r²SCAN+rVV10 gives triclinic C15H10BrClO (P-1) a Bader volume averaged over C sites of 10.3 Å3, a Bader volume averaged over H sites of 6.0 Å3, a Bader volume averaged over O sites of 18.5 Å3, a Bader volume averaged over Br sites of 36.6 Å3 and a Bader volume averaged over Cl sites of 30.2 Å3.
r2SCAN meta-GGA predicts that hexagonal Mg3Rh2AuIn3 (P-62m) has a calculated bandgap of 0.00 eV.
r²SCAN+U predicts that rhombohedral NiBO3 (R-3c) has a volume-specific absorption cross-section σ_abs/V of a small sphere in H₂O (400–700 nm) of 25 μm²/μm³ and a volume-specific absorption cross-section σ_abs/V of a small sphere in H₂O (700–1350 nm) of 21 μm²/μm³.
r2SCAN meta-GGA gives hexagonal ScNiPtGa (P-6m2) a mean Bader effective charge Q_B of Sc of 1.66 e, a mean Bader effective charge Q_B of Ni of -0.58 e, a mean Bader effective charge Q_B of Pt of -1.42 e and a mean Bader effective charge Q_B of Ga of 0.33 e.